Simulation summary

Within r2SCAN on r2SCAN+rVV10 geometries, a surface Ta atom (bonded to H and 5 N; 0.6 Å below the adsorbate-free surface's top heavy atom; one of 3 alike) beside intact adsorbed Si2H6 on bare cubic TaN(100), distorted (coverage 0.65 per nm²) (remark: the thin slab distorts; the surface is metastable, as it has a lower form; at best metastable, as a reacted form is lower) is found to have a ground-state QTAIM charge of Ta of 1.80 e, a Bader charge on Ta in the core-hole state, including the charge of the hole of 1.30 e and an initial-state ΔBE(Ta 4f7/2) range across like atoms (max − min) of 0.08 eV.
A surface Ga atom (bonded to 5 O; 4.8 Å below the adsorbate-free surface's top heavy atom) beside the adsorbed product of the step O-H* + O-Ta(NMe2)4* → (O)2Ta(NMe2)3* + HNMe2 (earlier: Ta(NMe2)5 binds at O-H and loses NMe2 as HNMe2) on amorphous InGaZnO4 surface with OH at an areal density of 6.9 nm⁻² (coverage 0.86 per nm²) was studied in PBEsol ΔSCF on r2SCAN+rVV10 geometries (remark: its lab check passed, but had no case like this; one small patch, and a learned potential made the glass; the surface is metastable, as it has a lower form; its calibration, in a metal, may not carry over; the product may have lower forms), where its Ga 2p3/2 binding energy (referenced to the vacuum level of the adsorbate-free surface, calibrated to one measured line) equals 1121.50 eV.
Within r2SCAN with half a core hole, an O atom (neighbours Ga at 1.98 Å (which has 6 O), In at 2.10 Å (6 O), In at 2.14 Å (6 O)) in amorphous In-Ga oxide (In:Ga = 2:1) (defect-free, quenched sample 2, 1 eV broadening, energy scale calibrated to ZnO's measured peak) (remark: such values missed their lab check; a learned potential made the glass) is found to have an O K-edge onset energy (σ = 0.25 Mb) of 530.96 eV, a spectral centroid Ec of the oxygen K-edge absorption in the range 528 to 548 eV of 538.60 eV, an energy of the 1st of 4 peaks in the oxygen K-edge X-ray absorption spectrum of 533.4 eV, an O K-edge XAS peak position (peak 2 of 4) of 537.3 eV, an oxygen K-edge NEXAFS peak position (3rd peak out of 4) of 539.8 eV and an O K-edge XAS peak position (4th of 4 peaks) of 545.7 eV.
a single Pd atom inserted into an amorphous SiCN:H network with 39 at.% H (charge +1, Fermi level at mid-gap, mean over cells' lowest sites) was studied in PBEsol on r2SCAN geometries (remark: not checked against measurements; the glass is a bond-switching model), where its dissolution energy relative to bulk Pd equals 2.51 eV and its solution energy relative to an isolated Pd atom equals -1.94 eV.